Task: estimate the PBEsol on HSE06 geometries result for Ca on Ga's site next to Zn on Ga's site in wurtzite GaN in P63mc (charge -1, spin 1/2, about Cs symmetry, nucleus: Ga with 4 N at 1.94 to 1.95 Å, 3.35 Å from the atom with the most spin).
Answer: quadrupole coupling eQVzz/h of ⁶⁹Ga 3.71 MHz and net spin on the atom (in its Voronoi cell) -0.001 electrons

Task: estimate the HSE06 hybrid DFT result for Cl on O's site next to Zn on Ga's site in beta-Ga2O3 in C2/m (charge +1, spin 1/2, on the Ga site with 4 O at a mean 1.84 Å and the O site with 3 Ga at a mean 1.91 Å, about C1 symmetry, nucleus: Ga with 6 O at 1.92 to 2.08 Å, 2.01 Å from the atom with the most spin).
Answer: quadrupole coupling eQVzz/h of ⁶⁹Ga 10.5 MHz, field-gradient asymmetry η 0.70, net spin on the atom (in its Voronoi cell) -0.005 electrons, net s spin on the atom (in its PAW sphere) -0.003 electrons and net p spin on the atom (in its PAW sphere) -0.005 electrons

Task: estimate the DD-PBE0 on HSE06 geometries result for Al on Zn's site next to Li on Zn's site in InGaZnO4 in P2/m (Ga and Zn ordered in rows, charge +1, spin 1/2, about C1 symmetry, nucleus: Ga with 5 O at 1.87 to 2.12 Å, 1.92 Å from the atom with the most spin) (remark: the sign means little, as η is near 1).
Answer: quadrupole coupling eQVzz/h of ⁶⁹Ga 13.0 MHz

Q: What does r²SCAN on HSE06 geometries give for the Zr_Al–Ga_Al pair in wurtzite AlN (charge 0, spin 1/2, about Cs symmetry, nucleus: Ga with 4 N at 1.92 to 1.96 Å, part of the defect, 3.32 Å from the atom with the most spin)?
A: The quadrupole coupling eQVzz/h of ⁶⁹Ga is -8.30 MHz and the net spin on the atom (in its Voronoi cell) is 0.015 electrons.